Calculated properties

When cubic CdTe (Pm-3n, #223) (start: HSE06) is calculated with G0W0 from HSE06, the excess of the least direct gap over the band gap by G0W0 from HSE06 is 0.00 eV.